Formula & Space group & Case & Functional & Ionization potential (IP) [eV] & measured \\
\hline
MnCr2O4 & Fd-3m & (100) surface & r2SCAN+U & 4.89 & - \\
Cs$_2$TaNbN$_4$ & I-4, No. 82 & (100) facet & r2SCAN & 2.80 & - \\
Rb$_5$Gd$_2$Sc$_3$O$_{10}$ & Cmcm, No. 63 & (011) facet & r2SCAN+rVV10 & 3.88 & - \\
AlOI (aluminum oxyiodide) & Pca2$_1$, No. 29 & (010) facet & r2SCAN+rVV10 & 5.64 & - \\
ZnNi$_9$O$_{10}$ & P-1, No. 2 & (2-21) facet & r2SCAN+U & 5.15 & - \\
CuInTe$_2$ (copper indium telluride) & P4$_1$2$_1$2, No. 92 & (100) facet & r2SCAN+rVV10 & 4.90 & - \\
GaVO$_4$ (gallium vanadate) & Cmcm, No. 63 & (112) facet & r2SCAN & 8.11 & - \\
wurtzite magnesium telluride & P6$_3$mc, No. 186 & (10-10) facet & r2SCAN+rVV10 & 6.08 & - \\
CuAl$_2$O$_4$ (copper aluminate) & Imma, No. 74 & (010) facet & r2SCAN+U & 6.70 & - \\
chalcopyrite copper gallium sulfide & I-42d, No. 122 & (110) facet & r2SCAN & 5.49 & - \\
AgGaOS & P2$_1$/c, No. 14 & (100) facet & r2SCAN & 5.15 & - \\
Rb$_3$GdMgHfO$_6$ & C2, No. 5 & (001) facet & r2SCAN & 1.17 & - \\
InSe (indium monoselenide) & Pnnm, No. 58 & (101) facet & r2SCAN & 5.61 & - \\
Lu3YN4 & P63/mmc & (0001) surface & r2SCAN & 3.79 & - \\
SrZrSe$_3$ (strontium zirconium selenide) & Pnma, No. 62 & (101) facet & r2SCAN & 5.58 & - \\
PbCdTeO$_6$ & P-31c, No. 163 & (0001) facet & r2SCAN+rVV10 & 7.72 & - \\
SrLaGaO4 & Cmcm & (010) surface & r2SCAN & 4.50 & - \\
SbO$_2$F & P2$_1$/c, No. 14 & (100) facet & r2SCAN & 9.83 & - \\
In$_{14}$CrGe$_6$S$_{28}$ & P-1, No. 2 & (001) facet & r2SCAN & 4.97 & - \\
HfSe$_3$ (hafnium triselenide) & P2$_1$/m, No. 11 & (001) facet & r2SCAN+rVV10 & 5.58 & - \\
CsScHf$_3$Se$_8$ & P-3m1, No. 164 & (0001) facet & r2SCAN+rVV10 & 3.56 & - \\
MgO (magnesium oxide) & P6$_3$/mmc, No. 194 & (10-10) facet & r2SCAN & 5.37 & MgO (Fm-3m): ionisation energy 6.7 eV (MIES) \\
Li4Sr2CaSi2N6 & C2/m & (112) surface & r2SCAN & 2.73 & - \\
MgSO4 & I41/amd & (100) surface & r2SCAN & 8.21 & - \\